{"compound": "K2Ag2CaCl6", "space_group": "C2/m, no. 12", "method": "r2SCAN+rVV10 shifted to the HSE06 gap", "principal refractive index at 589 nm (axis inclined 5° to c)": 1.70, "b-axis refractive index at 589 nm": 1.71, "refractive index nearly perpendicular to (100) at a wavelength of 589 nm": 1.76}
{"compound": "oxovanadium(V) phosphate", "space_group": "C2/m, no. 12", "method": "r2SCAN+rVV10 shifted to the HSE06 gap", "refractive index n at 27° from [100] (λ = 589 nm)": 2.03, "principal refractive index at 589 nm (axis inclined 11° to c)": 2.07, "b-axis refractive index at 589 nm": 2.12}
{"compound": "MgCd3Te4", "space_group": "Amm2, no. 38", "method": "r2SCAN+rVV10 shifted to the HSE06 gap", "a-axis refractive index at 589 nm": 2.91, "b-axis refractive index at 589 nm": 2.90, "index of refraction for c-polarized light (589 nm)": 2.91}
{"compound": "Cd4SiS6", "space_group": "Cc, no. 9", "method": "r2SCAN shifted to the HSE06 gap", "b-axis refractive index at 589 nm": 2.42, "principal refractive index at 589 nm (axis inclined 35° to c)": 2.43, "refractive index n at 55° from [100] (λ = 589 nm)": 2.44}
{"compound": "K2HoScS4", "space_group": "P2/m, no. 10", "method": "r2SCAN shifted to the HSE06 gap", "refractive index along c* at a wavelength of 589 nm": 2.21, "b-axis refractive index at 589 nm": 2.37, "a-axis refractive index at 589 nm": 2.37}
{"compound": "C11H15Cl2NO2", "space_group": "P21", "method": "r2SCAN+rVV10 shifted to the HSE06 gap", "refractive index n at 9° from [100] (λ = 589 nm)": 1.63, "b-axis refractive index at 589 nm": 1.71, "refractive index at 589 nm nearly normal to the ab plane": 1.79}
{"compound": "Na2AgGdBr6", "space_group": "C2, no. 5", "method": "r2SCAN+rVV10 shifted to the HSE06 gap", "refractive index at 589 nm nearly normal to the ab plane": 1.79, "refractive index n at 5° from [100] (λ = 589 nm)": 1.80, "b-axis refractive index at 589 nm": 1.81}
{"compound": "AuP10", "space_group": "P-1, no. 2", "method": "r2SCAN+rVV10 shifted to the HSE06 gap", "refractive index n at 14° from [100] (λ = 589 nm)": 3.33, "real part of the refractive index at 589 nm with the electric field 27° off the b axis": 3.82, "principal refractive index at 589 nm (axis inclined 41° to c)": 4.27}
{"compound": "PdBrF", "space_group": "R-3m, no. 166", "method": "r2SCAN+rVV10 shifted to the HSE06 gap", "no(589 nm)": 2.50, "index of refraction for c-polarized light (589 nm)": 2.30}
{"compound": "LHO", "space_group": "P21, no. 4", "method": "r2SCAN shifted to the HSE06 gap", "refractive index along c* at a wavelength of 589 nm": 2.03, "a-axis refractive index at 589 nm": 2.05, "b-axis refractive index at 589 nm": 2.08}
{"compound": "KNiInCl6", "space_group": "P312, no. 149", "method": "r2SCAN+U+rVV10 shifted to the HSE06 gap", "no(589 nm)": 1.76, "index of refraction for c-polarized light (589 nm)": 1.73}
{"compound": "Li4CuWO6", "space_group": "C2, no. 5", "method": "r2SCAN shifted to the HSE06 gap", "principal refractive index at 589 nm (axis inclined 34° to c)": 1.96, "b-axis refractive index at 589 nm": 2.01, "refractive index n at 17° from [100] (λ = 589 nm)": 2.14}
{"compound": "YCuS2", "space_group": "P212121, no. 19", "method": "r2SCAN shifted to the HSE06 gap", "a-axis refractive index at 589 nm": 2.80, "b-axis refractive index at 589 nm": 3.02, "index of refraction for c-polarized light (589 nm)": 2.98}
{"compound": "K4CuV5O15Cl", "space_group": "P4, no. 75", "method": "r2SCAN shifted to the HSE06 gap", "no(589 nm)": 1.95, "index of refraction for c-polarized light (589 nm)": 1.90}
{"compound": "SrB2S4", "space_group": "R-3, no. 148", "method": "r2SCAN shifted to the HSE06 gap", "no(589 nm)": 2.33, "index of refraction for c-polarized light (589 nm)": 1.89}
{"compound": "CsLuGeS3", "space_group": "P21/m, no. 11", "method": "r2SCAN+rVV10 shifted to the HSE06 gap", "principal refractive index at 589 nm (axis inclined 8° to c)": 2.37, "refractive index nearly perpendicular to (100) at a wavelength of 589 nm": 2.68, "b-axis refractive index at 589 nm": 3.16}
{"compound": "LiGa(SO4)2", "space_group": "C2/m, no. 12", "method": "r2SCAN shifted to the HSE06 gap", "refractive index n at 29° from [100] (λ = 589 nm)": 1.65, "b-axis refractive index at 589 nm": 1.65, "principal refractive index at 589 nm (axis inclined 32° to c)": 1.67}
{"compound": "Cu3(P2O7)2", "space_group": "P-1, no. 2", "method": "r2SCAN shifted to the HSE06 gap", "real part of the refractive index at 589 nm with the electric field 46° off the b axis": 2.04, "principal refractive index at 589 nm (axis inclined 42° to c)": 2.87, "refractive index n at 47° from [100] (λ = 589 nm)": 4.66}
{"compound": "C18H17BrO2S", "space_group": "P-1, no. 2", "method": "r2SCAN+rVV10 shifted to the HSE06 gap", "principal refractive index at 589 nm (axis inclined 38° to c)": 1.71, "real part of the refractive index at 589 nm with the electric field 51° off the b axis": 1.89, "real part of the refractive index at 589 nm with the electric field 39° off the b axis": 1.98}
{"compound": "Cs6Br2ClF3", "space_group": "C2/m, no. 12", "method": "r2SCAN+rVV10 shifted to the HSE06 gap", "b-axis refractive index at 589 nm": 1.62, "refractive index n at 50° from [100] (λ = 589 nm)": 1.62, "principal refractive index at 589 nm (axis inclined 34° to c)": 1.65}
{"compound": "TiNbSbO6", "space_group": "P-1, no. 2", "method": "r2SCAN shifted to the HSE06 gap", "refractive index n at 37° from [100] (λ = 589 nm)": 2.39, "principal refractive index at 589 nm (axis inclined 26° to c)": 2.43, "real part of the refractive index at 589 nm with the electric field 39° off the b axis": 2.52}
{"compound": "Ta3TeI4Cl3", "space_group": "P3m1", "method": "r2SCAN+rVV10 shifted to the HSE06 gap", "no(589 nm)": 2.53, "index of refraction for c-polarized light (589 nm)": 2.69}
{"compound": "SrGaOsO5", "space_group": "C2/c, no. 15", "method": "r2SCAN shifted to the HSE06 gap", "refractive index n at 589 nm for polarisation normal to (100)": 2.25, "b-axis refractive index at 589 nm": 2.29, "index of refraction for c-polarized light (589 nm)": 3.20}
{"compound": "RbPu(SO4)2", "space_group": "P2/c, no. 13", "method": "r2SCAN shifted to the HSE06 gap", "principal refractive index at 589 nm (axis inclined 17° to c)": 1.58, "refractive index n at 12° from [100] (λ = 589 nm)": 1.62, "b-axis refractive index at 589 nm": 1.62}
{"compound": "Y2Cr2O7", "space_group": "I41/a", "method": "r2SCAN+U shifted to the HSE06 gap", "no(589 nm)": 2.90, "index of refraction for c-polarized light (589 nm)": 2.88}
{"compound": "(H3O)Cl", "space_group": "R3m, no. 160", "method": "r2SCAN+rVV10 shifted to the HSE06 gap", "no(589 nm)": 1.66, "index of refraction for c-polarized light (589 nm)": 1.55}
{"compound": "KInCl3", "space_group": "P-3, no. 147", "method": "r2SCAN+rVV10 shifted to the HSE06 gap", "no(589 nm)": 1.80, "index of refraction for c-polarized light (589 nm)": 1.90}
{"compound": "C12H16K2MgN12O16", "space_group": "C2/m", "method": "r2SCAN+rVV10 shifted to the HSE06 gap", "refractive index along c* at a wavelength of 589 nm": 1.47, "b-axis refractive index at 589 nm": 1.78, "a-axis refractive index at 589 nm": 1.81}
{"compound": "C4H10Cl4MoO2", "space_group": "Cc", "method": "r2SCAN+rVV10 shifted to the HSE06 gap", "b-axis refractive index at 589 nm": 1.71, "refractive index n at 27° from [100] (λ = 589 nm)": 1.75, "principal refractive index at 589 nm (axis inclined 26° to c)": 1.76}
{"compound": "CuInO(PO4)", "space_group": "Pnma", "method": "r2SCAN shifted to the HSE06 gap", "a-axis refractive index at 589 nm": 1.75, "b-axis refractive index at 589 nm": 1.85, "index of refraction for c-polarized light (589 nm)": 1.81}
{"compound": "Cu2Fe3V(PO4)6", "space_group": "P1", "method": "r2SCAN+U shifted to the HSE06 gap", "principal refractive index at 589 nm (axis inclined 51° to c)": 1.98, "refractive index n at 49° from [100] (λ = 589 nm)": 2.09, "real part of the refractive index at 589 nm with the electric field 31° off the b axis": 2.16}
{"compound": "LiBaClF2", "space_group": "Cmcm, no. 63", "method": "r2SCAN shifted to the HSE06 gap", "a-axis refractive index at 589 nm": 1.64, "b-axis refractive index at 589 nm": 1.64, "index of refraction for c-polarized light (589 nm)": 1.62}